r2SCAN+rVV10 predicts that cubic Ti-Cu compound TiCu3 (Pm-3m) has a magnetic moment per atom of 0.39 Bohr magnetons per atom.
optB86b-vdW gives CoLi7 (I4/mmm) a magnetic moment per atom of 0.16 Bohr magnetons per atom.
DFT (PBEsol) predicts that cubic Cd-Rh-Ni-Hg compound CdRhNiHg (F-43m) (cell parameters taken from CdRhNiIn) has a magnetic moment per atom of 0.00 Bohr magnetons per atom.
AM05 gives tetragonal Ti-Au compound TiAu2 (I4/mmm) (+1.2% isotropic strain within the (100) plane) a magnetic moment per atom of 0.10 Bohr magnetons per atom.
r2SCAN meta-GGA gives Mn2RuSi (F-43m) (remark: doubtful: the run may have ended in a false, metastable or unconverged electronic or spin state) a magnetic moment per atom of 1.91 Bohr magnetons per atom.
DFT (PBEsol) gives MnPt8 (I4/mmm) (+4.5% shear strain between [100] and [001]) a magnetic moment per atom of 0.49 Bohr magnetons per atom.
optB88-vdW gives stannite Cu2MnSnSe4 (I-42m) (+1% biaxial strain in the (001) plane) a magnetic moment per atom of 0.61 Bohr magnetons per atom.
HSE06 hybrid DFT gives Mn3ZnC (Pm-3m) a magnetic moment per atom of 2.20 Bohr magnetons per atom. Measurements on it find a saturation moment per atom of 0.6 μB (perovskite).
DFT-LDA gives PtFe2 (Fm-3m) a magnetic moment per atom of 2.05 Bohr magnetons per atom.
HSE06 hybrid DFT predicts that MnPt5 (Cmmm) (-1% biaxial strain in the (010) plane) has a magnetic moment per atom of 0.98 Bohr magnetons per atom.
DFT (PBEsol) gives trigonal BaCoAsO6 (P312) a magnetic moment per atom of 0.22 Bohr magnetons per atom.
WC gives ZrTiZn4 (F-43m) a magnetic moment per atom of 0.33 Bohr magnetons per atom.